DFT results

a single Au adatom on Cu(110) / transition-state theory on r²SCAN+rVV10 (remark: this method missed its lab check on barriers) / adatom hop rate per path along the second-easiest diffusion direction at 25 °C: 5.9e-08 s⁻¹ / adatom hop rate per path along the second-easiest diffusion direction at 100 °C: 0.00051 s⁻¹ / adatom hop rate per path along the second-easiest diffusion direction at 250 °C: 15 s⁻¹ / adatom hop rate per path along the second-easiest diffusion direction at 400 °C: 4700 s⁻¹
V_O near the a-SiO₂/1L-MoS₂ interface, molecular O₂ reference state, Fermi level at Ev of the MoS₂ monolayer, site bonded to 2 Si lying 5.1 Å into amorphous SiO₂ from interface 1 / HSE06+D3(BJ) (remark: one site in one model; not checked against measurements) / formation energy for a defect charge of +1: 5.66 eV / formation energy for a defect charge of 0: 5.13 eV